Calculations on Ca6 S2 Se3 Te1 (space group #12) with PBEsol yield a longitudinal wave speed cL in a polycrystal of 5.169 km/s, a vt (polycrystal) of 3.068 km/s and a Debye characteristic temperature from elastic data of 344.8 K.